Calculations on a substitutional Cr impurity at the Hf site in ordered Hf0.5Zr0.5O2 (space group Pc) (polar orthorhombic phase, Hf and Zr in alternate (001) planes, charge 0, spin 1, about C1 symmetry, nucleus: O with 1 Cr at 1.96 Å, 1 Hf at 2.03 Å and 1 Zr at 2.15 Å, 1.96 Å from the atom with the most spin) with HSE yield a p-orbital spin population in the atom's PAW sphere of -0.003 electrons.
With HSE, we obtain for a substitutional Se impurity at the O site in bixbyite indium oxide (space group Ia-3) (charge +1, spin 1/2, about C1 symmetry, nucleus: O with 4 In at 2.17 to 2.26 Å, 3.31 Å from the atom with the most spin) (remark: this charge is never the stable one) a p-orbital spin population in the atom's PAW sphere of 0.030 electrons.
With HSE, we obtain for a substitutional Si impurity at the Hf site paired with a substitutional C impurity at the O site in polar orthorhombic hafnium oxide (space group Pca2_1) (charge -1, spin 1/2, on the O site with 4 Hf at a mean 2.18 Å, about C1 symmetry, nucleus: O with 3 Hf at 2.03 to 2.10 Å, 2.48 Å from the atom with the most spin) (remark: this charge is never the stable one; the electron may be partly the host's own) a p-orbital spin population in the atom's PAW sphere of 0.049 electrons.
Calculations on a substitutional O impurity at the N site paired with a substitutional O impurity at the N site in h-boron nitride (at the measured lattice, charge +1, spin 1/2, about Cs symmetry, nucleus: N with 3 B at 1.44 to 1.46 Å, 1.46 Å from the atom with the most spin) with HSE yield a p-orbital spin population in the atom's PAW sphere of 0.012 electrons.
With HSE, we obtain for Li on Ga's site next to P on N's site in wurtzite GaN (space group P63mc) (charge -1, spin 1/2, about C3v symmetry, nucleus: N with 4 Ga at 1.95 to 1.96 Å, 3.4 Å from the atom with the most spin, mean of 3 alike) a p-orbital spin population in the atom's PAW sphere of 0.023 electrons.
With HSE, we obtain for a native Ga interstitial paired with a substitutional N impurity at the O site in monoclinic gallium oxide (charge +1, spin 1/2, on the O site with 3 Ga at a mean 1.87 Å, about Cs symmetry, nucleus: O with 4 Ga at 1.89 to 2.18 Å, 3.06 Å from the atom with the most spin) (remark: this charge is never the stable one) a p-orbital spin population in the atom's PAW sphere of 0.041 electrons.
With HSE, we obtain for interstitial Ni in alpha-Al2O3 (space group R-3c) (charge +1, spin 1/2, about Ci symmetry, nucleus: O with 4 Al at 1.87 to 2.04 Å and 1 Ni at 2.13 Å, 2.13 Å from the atom with the most spin, mean of 2 alike) a p-orbital spin population in the atom's PAW sphere of -0.003 electrons.
With HSE, we obtain for a substitutional W impurity at the Ti site in rutile titanium dioxide (space group P4_2/mnm) (charge 0, spin 1, about Cs symmetry, nucleus: O with 1 W at 1.94 Å and 2 Ti at 1.96 to 2.06 Å, 2.06 Å from the atom with the most spin) a p-orbital spin population in the atom's PAW sphere of -0.013 electrons.
Calculations on a substitutional N impurity at the O site paired with a substitutional Cl impurity at the O site in monoclinic zirconia (space group P2_1/c) (charge +3, spin 1/2, on the O site with 3 Zr at a mean 2.09 Å and the O site with 3 Zr at a mean 2.09 Å, about C1 symmetry, nucleus: O with 1 N at 1.37 Å and 3 Zr at 2.26 to 2.29 Å, 1.37 Å from the atom with the most spin) with HSE yield a p-orbital spin population in the atom's PAW sphere of 0.098 electrons.
Calculations on a substitutional Ge impurity at the La site paired with a substitutional Ge impurity at the La site in A-type lanthanum oxide (charge +1, spin 1/2, about C1 symmetry, nucleus: O with 1 Ge at 1.79 Å and 2 La at 2.44 to 2.45 Å, 2.74 Å from the atom with the most spin) with HSE (remark: this charge is never the stable one) yield a p-orbital spin population in the atom's PAW sphere of 0.033 electrons.
Calculations on Pt on Al's site in wurtzite AlN (space group P63mc) (charge -2, spin 1/2, about C1 symmetry, nucleus: N with 3 Al at 1.81 to 1.85 Å and 1 Pt at 2.17 Å, 2.17 Å from the atom with the most spin) with HSE yield a p-orbital spin population in the atom's PAW sphere of 0.062 electrons.
Calculations on Al on Si's site next to F on O's site in Si2N2O (space group Cmc21) (charge -1, spin 1/2, about C1 symmetry, nucleus: O with 2 Si at 1.62 to 1.63 Å, 3.9 Å from the atom with the most spin) with HSE (remark: this charge is never the stable one) yield a p-orbital spin population in the atom's PAW sphere of 0.002 electrons.
Calculations on Al on Si's site next to interstitial H in ZrSiO4 (space group I41/amd) (charge +1, spin 1/2, about C1 symmetry, nucleus: O with 1 Si at 1.64 Å and 2 Zr at 2.19 to 2.32 Å, 2.79 Å from the atom with the most spin) with HSE yield a p-orbital spin population in the atom's PAW sphere of 0.020 electrons.
With HSE, we obtain for a Li interstitial defect paired with a substitutional B impurity at the Si site in alpha-quartz silica (charge -1, spin 1/2, about C1 symmetry, nucleus: O with 2 Si at 1.60 to 1.75 Å and 1 Li at 2.09 Å, 1.75 Å from the atom with the most spin) (remark: this charge is never the stable one) a p-orbital spin population in the atom's PAW sphere of 0.063 electrons.
Calculations on a substitutional Mg impurity at the Zn site paired with a substitutional Li impurity at the Zn site in wurtzite zinc oxide (space group P6_3mc) (charge 0, spin 1/2, about Cs symmetry, nucleus: O with 3 Zn at 2.01 to 2.02 Å, with the most spin) with HSE yield a p-orbital spin population in the atom's PAW sphere of 0.602 electrons.